Mn at the B position (MnB) in cubic BN (F4̄3m) (charge -1, spin 5/2, about Td symmetry, nucleus: B with 4 N at 1.50 to 1.59 Å, 2.6 Å from the atom with the most spin, mean of 12 alike) was studied in r²SCAN on HSE06 geometries (remark: in a test radical the isotropic part was over 25% off the all-electron value), where its ¹¹B isotropic HFCC equals 2.38 MHz and its axial part b of the boron-11 hyperfine tensor (where A∥ = a + 2b) equals 1.23 MHz.